the gas-phase dissociative ionization e⁻ + SiEt(OMe) → Si(OMe) + C2H5⁺ + 2 e⁻ | CCSD(T)//ωB97X-D3(BJ) (remark: not checked against measurements) | thermodynamic threshold (T = 0 K) 11.05 eV
hydroxylated α-Al$_{2}$O$_{3}$(0001) surface with 15.3 bridging OH groups per nm², intact adsorbed WF6, coverage 0.73 per nm² | r²SCAN on r²SCAN+rVV10 geometries (remark: a bond of the surface opens) | adsorption-induced vacuum level shift ΔE$_{vac}$ (relative to the surface without adsorbate) 1.41 eV
ZrSi2 [Cmcm], H migration by the interstitial mechanism | PBEsol on rescaled r²SCAN geometries (remark: not checked against measurements) | migration energy E$_{m}$ within the (010) plane excluding ZPE 0.28 eV | diffusion barrier in the (010) plane with r2SCAN zero-point correction 0.23 eV
bare silver (111) facet, etch step HF(g) → F (on 1 Ag) + H (on 3 Ag) (HF breaking its H-F bond), 1.15 nm² cell | r²SCAN+rVV10 (remark: not checked against measurements) | adsorption energy E$_{ads}$ prior to reaction, with negative values for exothermic adsorption -0.21 eV | E(product) − E(separated reactants) 0.36 eV
N adlayer on the Ru(0001) surface, 1.02 nm² cell | rev-vdW-DF2 | work function of the adsorbate-covered surface at 13.8 per nm² 6.92 eV | Δq$_{Bader}$ per adsorbate (mean, negative for electron gain) at 13.8 nm⁻² -0.66 e | work function of the adsorbate-covered surface at 15.7 per nm² 7.42 eV | Δq$_{Bader}$ per adsorbate (mean, negative for electron gain) at 15.7 nm⁻² -0.62 e
clean (110) surface of tungsten, reaction MoCl5 → MoCl4* + Cl* at a full inhibitor layer of acetylacetone (enol) (bound by Hacac → C5H7O2* + ½ H2; 2.7 per nm²), less one molecule per cell,, 1.48 nm² cell | optB88-vdW//r²SCAN+rVV10 (remark: not checked against measurements; from a constrained structure, not a true saddle; other bonds change too) | apparent barrier (transition state vs. separated reactants) -5.75 eV | transition-state energy relative to the adsorbed state 0.34 eV | change in transition-state energy on inhibition, inhibited minus uninhibited, most favourable site on each surface 0.25 eV
pair of neutral Si and Sc atoms in vacuum, lowest electronic state found | scalar-relativistic r²SCAN | relative energy E$_{rel}$ of the second-lowest vs. the lowest electronic configuration found at 0.35 Å 0.52 eV | relative energy E$_{rel}$ of the second-lowest vs. the lowest electronic configuration found at 0.8 Å 0.53 eV | relative energy E$_{rel}$ of the second-lowest vs. the lowest electronic configuration found at 0.9 Å 0.18 eV | relative energy E$_{rel}$ of the second-lowest vs. the lowest electronic configuration found at 1 Å 0.84 eV | relative energy E$_{rel}$ of the second-lowest vs. the lowest electronic configuration found at 1.1 Å 0.06 eV | relative energy E$_{rel}$ of the second-lowest vs. the lowest electronic configuration found at 1.2 Å 0.41 eV
Ge [No. 227], Sn_Ge at the 30° Shockley partial, Burgers vector 1/6⟨112⟩, line along ⟨110⟩, glide plane (111), core structure: glide set, with its core atoms paired along the line, one defect per 16.1 Å of line | dielectric-dependent r²SCAN hybrid on r²SCAN geometries (remark: the same calculation in r2SCAN missed its lab check in Si; an electronic state is unsure) | defect–dislocation interaction energy at defect charge q = 0, with attraction counted as positive 0.25 eV